First-principles data

## amorphous InGaZnO4 generated with a cooling rate of 270 K/ps, O atom (of a hydroxyl; neighbours Ga at 2.02 Å (which has 5 O), Zn at 2.07 Å (5 O), In at 2.23 Å (5 O); H at 0.974 Å; 0.97 Å from the defect) at interstitial H (charge +1; as a hydroxyl; nearest metals Zn at 2.6 Å, Ga at 2.7 Å, In at 2.7 Å, Zn at 2.7 Å and Zn at 2.8 Å)
r2SCAN ΔSCF results
remark: a learned potential made the glass; without the cell's charged background, about 0.2 eV higher per unit of positive charge
XPS chemical shift ΔEb of the O 1s level relative to its mean in the defect-free film: 1.65 eV